First-principles data

PH3 on the bare (111) surface of bixbyite In2O3 (coverage 0.56 per nm², intact) was studied in r²SCAN+rVV10 (remark: electrons probably enter the slab's conduction band, so it's sensitive to the cell and method; a lower structure may have been missed; a bond of the surface opens), where its shortest P_ads–O_surf bond distance equals 1.53 Å and its largest change in P–H bond distance upon adsorption equals -0.023 Å.
PH3 on clean α-MoO3(010) (coverage 0.77 per nm², intact) was studied in r²SCAN+rVV10, where its shortest P_ads–O_surf bond distance equals 1.52 Å and its largest change in P–H bond distance upon adsorption equals -0.019 Å.
Within r²SCAN+rVV10, PH3 on the clean rutile SnO2(110) surface (coverage 0.78 per nm², intact) (remark: electrons probably enter the slab's conduction band, so it's sensitive to the cell and method; a lower structure may have been missed) is found to have a shortest P_ads–O_surf bond distance of 1.53 Å and a largest change in P–H bond distance upon adsorption of -0.021 Å.